DFT results

| crystal | case | method | remark | result |
|---|---|---|---|---|
| SiGe cluster model Ge(SiH3)2F-H undergoing Ge-H oxidation by aqueous HO2⁻ | multistep oxidation in 1 M etchant with 3 extra explicit solvent waters | PBE0-D3(BJ)/SMD//B3LYP-D4 | this method missed its lab check; the change with temperature is unreliable; ωB97M-V's barriers for Ge and SiGe are far above those from measured etch rates | log₁₀(k_TST/s⁻¹) per bond (80 °C, [etchant] = 1 M) -1.8 |
| aqueous cleavage of the Si-O bond of Si(CH2Cl)(OH)2-OSiH3 (a cluster model of a low-k film or a silane's monolayer) by acid hydrolysis with H3O⁺ | 3 extra explicit H2O, [etchant] = 1 M, associative pathway | PBE0-D3(BJ)/SMD//B3LYP-D4 | this method missed its lab check; the change with temperature is unreliable; probably too high, as the hydronium must stay beside the bond | log₁₀(k_TST/s⁻¹) per bond (80 °C, [etchant] = 1 M) -2.6; log₁₀(k_TST/s⁻¹) per bond (160 °C, [etchant] = 1 M) -1.7 |